Compound  Symmetry  Case  Functional  Lattice thermal conductivity at room temperature, averaged over x, y and z [W/m-K]  Lattice thermal conductivity (κ_xx + κ_yy + κ_zz)/3 at room temperature with one isotope per element [W/m-K]
MgV2O6  C2/m  at 16 GPa  PET-MAD-S 1.6 (machine-learned potential)  8.728  8.758